First-principles data

Within PET-MAD-S 1.6 (machine-learned potential), ZrNbN2 (P-6, No. 174) is found to have a C44 of 158.5 GPa, a Voigt-Reuss-Hill Poisson ratio ν_VRH of 0.247, a polycrystalline P-wave velocity of 7.896 km s⁻¹, a S-wave velocity of the polycrystalline material of 4.575 km s⁻¹ and a Debye temperature (elastic) of 655.4 K. K2MnH5 (P4/mmm, No. 123) was studied in HSE06 (remark: not the ground state; doubtful: it includes the strain energy of another functional's geometry), where its formation enthalpy equals -0.12 eV atom⁻¹. SeOF2 (seleninyl fluoride) (P2_1/m, No. 11) (2 GPa) was studied in r²SCAN+D3(BJ), where its frequency of the lowest Γ-point optical mode (negative values denote imaginary frequencies) equals 76.83 cm⁻¹. ordered Cd0.4Zn0.6Se0.6Te0.4 (R3m, No. 160) (+1% (11-20) biaxial strain, out-of-plane dimension fixed) was studied in PBEsol (remark: without LO-TO splitting), where its maximum zone-center phonon frequency (no LO-TO splitting) equals 221 cm⁻¹. Within PBEsol, LaLuNb2S8 (I-4, No. 82) is found to have a reciprocal of the direction-averaged inverse hole effective mass of 0.820 m0 and a largest normal-mode wavenumber at the simulation cell's Brillouin-zone center of 412.7 cm⁻¹. Within PET-OMAD-S (machine-learned potential), Sc2CuAgSn2S6 (Cm, No. 8) (-1% strain applied along the [100] axis) is found to have a V/N of 20.2 A^3/atom. Within PBEsol, CoNiAu2Sn8 (I4/mmm) is found to have a V/N of 22.1 A^3/atom. Within PBEsol, CaCrO4 (calcium chromate) (I4_1/amd, No. 141) (5 GPa) is found to have a Hill shear modulus of 27.69 GPa, a VRH-averaged elastic modulus E of 76.39 GPa, a C11 of 197.2 GPa, a C12 of 41.90 GPa and a C13 of 63.13 GPa. Within PBEsol, ordered In0.2Al0.8As0.4Sb0.6 (Cm, No. 8) (remark: doubtful) is found to have an average electronic part of the relative permittivity of 12.30 and a directionally averaged long-wavelength refractive index of 3.508. Within PET-OMat-S (machine-learned potential), ordered In0.25Ga0.25Al0.5N (I-42m, No. 121) (remark: without LO-TO splitting) is found to have a maximum zone-center phonon frequency (no LO-TO splitting) of 644 cm⁻¹. Within PBEsol, Ta2O3 (C2/c, No. 15) (remark: without LO-TO splitting) is found to have a maximum zone-center phonon frequency (no LO-TO splitting) of 636 cm⁻¹. SrAgI6 (P-1, No. 2) was studied in LDA (remark: doubtful: it relaxed to a cell whose proportions differ from the given one's by over 8%), where its V/N equals 37.0 A^3/atom. TiIrAs (F-43m) (on the lattice of TiCoAs) was studied in PBEsol+DMFT, where its highest long-lived on-site d-electron moment in the paramagnetic (PM) phase equals 0.047 Bohr magnetons and its max. instantaneous d moment equals 1.535 Bohr magnetons. Within PET-MAD-S 1.6 (machine-learned potential), L12 Pt3Mg (remark: without LO-TO splitting) is found to have a maximum zone-center phonon frequency (no LO-TO splitting) of 279 cm⁻¹. In4AsPSb2 (Cm) (+3.6% shear strain between [010] and [100]) was studied in PBEsol, where its energy difference ΔE with respect to the unstrained lattice equals 2.257 meV/atom and its stress in shear equals 0.662 GPa. Within MACE-MPA-0 (machine-learned potential), Ru4CuPtAl6 (C2/m, No. 12) is found to have a B0 of 199 GPa. PbGe8Si3 (P3m1, No. 156) (under +2.25% shear between [1-100] and [11-20]) was studied in SOGGA, where its computed VBM–CBM gap equals 0.00 eV. Within r2SCAN, CdSnAs2 (cadmium tin arsenide) (P-4m2, No. 115) (ε_biax = +2.4% in the (001) plane) is found to have a V/N of 28.9 A^3/atom. NaRuPb2O6 (R3) was studied in PBEsol, where its B0 equals 71 GPa. Within LAK, La5Te (P4/mmm, No. 123) is found to have a near-Fermi-level density of states (DOS, window half-width ≈ 0.2 eV) of 1.104 states/eV per atom. CsSc2F7 (Cmmm, No. 65) was studied in HSE06, where its computed VBM–CBM gap equals 7.93 eV. Within SCAN, HfNbO4 (I-4m2, No. 119) (12 GPa) is found to have a near-Fermi-level density of states (DOS, window half-width ≈ 0.2 eV) of 0.704 states/eV per atom. Ba2AuAs (R-3m) was studied in r2SCAN, where its me* equals 0.31 m0. LaHf3 (Cmmm, No. 65) was studied in BEEF-vdW, where its V/N equals 24.9 A^3/atom.